Computed values

Task: estimate the LAK on r2SCAN geometries result for an O atom (bonded to 1 In, 1 Ga and 1 Zn; 3.15 Å from the defect) at an O vacancy with one H 2.9 Å away (charge -1; as H on metal; the missing O was bonded to 1 In, 1 Ga and 2 Zn; the metals nearest to the vacant site are Ga at 1.7 Å, In at 1.9 Å, Zn at 2.2 Å, Zn at 2.3 Å and In at 3.6 Å) in amorphous In-Ga-Zn oxide (In:Ga:Zn = 3:2:1) (remark: such values missed their lab check; a learned potential made the glass; it may ionize in a larger cell; metals trap two of the electrons, and in HSE06 such forms are almost never as stable as charge +1).
Answer: oxygen-17 quadrupolar coupling C_Q 4.39 MHz

Q: What does r2SCAN+rVV10 give for a 6-atom Ru cluster on α-cristobalite SiO2(101) with 4.9 NH2 per nm² (lowest form found, unreacted with the surface) (remark: this method missed its lab check; may include a change of the surface itself; an atom lies within the surface; includes the cost of raising sunken adatoms to the surface; includes a change of depth between the clusters; the program warned about an electronic state; the surface is metastable, as it has a lower form)?
A: The adatom detachment energy (one atom, final state an isolated adatom) is 2.78 eV.